First-principles data

According to DFT-r2SCAN, ullmannite-type IrSbSe has a highest linear electro-optical (Pockels) coefficient of 0.12 pm/V, a largest EO figure of merit n³r of 7.38 pm/V, a maximum electro-optic figure of merit n³r/ε (ε along the field) of 0.36 pm/V and a refractive index of 3.987. According to r2SCAN+SOC, p-type transport in GeS2 (P4_2/nmc) has a Seebeck coefficient at 600 K and a carrier concentration of 1e+18 cm⁻³ of 756 uV/K, a Seebeck coefficient at 600 K and a carrier concentration of 1e+19 cm⁻³ of 557 uV/K, a Seebeck coefficient at 600 K and a carrier concentration of 1e+20 cm⁻³ of 359 uV/K and a Seebeck coefficient at 600 K and a carrier concentration of 1e+21 cm⁻³ of 164 uV/K. At the DFT-r2SCAN level, MgHfN2 (R-3m) (for T = 600 K) shows a 3rd-order/2nd-order force ratio in percent for thermal displacements with classical statistics of 17, a 4ph percentage of the scattering rate of heat-carrying modes of 12 and a wave-like tunneling share of κ_L in percent of 5. According to r2SCAN+rVV10, GaPSe2S2 (P1) (at 300 K) has a cutoff frequency for 50% of the phonon heat transport in 100 nm grains of 50 cm^-1 and a cutoff frequency for 90% of the phonon heat transport in 100 nm grains of 101 cm^-1. According to DFT-r2SCAN, BiAl2SbO8 (Cmmm) (at 300 K) has a lattice contribution to the thermal conductivity of 25 W m⁻¹ K⁻¹, a lattice thermal conductivity κ_pure of isotopically pure material of 25 W m⁻¹ K⁻¹, a polycrystalline lattice thermal conductivity (100 nm grain size) of 13 W m⁻¹ K⁻¹, a phonon thermal diffusivity D_ph of 9.0 mm²/s, a C_V of 2.75 MJ/(m³ K) and a heat-capacity-weighted relative anharmonic linewidth (% of phonon frequency) of 1.1. According to HSE06+SOC, pyrite-type PtSb2 has an intrinsic σ/τ at 300 K of 0.39 ×10¹⁸ per Ω m s, an intrinsic σ/τ at 600 K of 3.6 ×10¹⁸ per Ω m s and an intrinsic σ/τ at 900 K of 10 ×10¹⁸ per Ω m s. At the DFT-r2SCAN level, ordered Hf0.5Ti0.5O2 (P1) (remark: signs depend on the cell's orientation) shows a r22^el of 0.63 pm/V, a r43^el of 0.20 pm/V, a r32^el of 0.18 pm/V, a r61^el of 0.05 pm/V, a r12^el of 0.05 pm/V and a r11^el of 0.14 pm/V. According to DFT-r2SCAN, stannite-type Cu2FeGeSe4 has an rms vibrational amplitude of selenium in the c direction at 298 K of 0.099 Å and a u_rms of Se perpendicular to c at 298 K of 0.101 Å.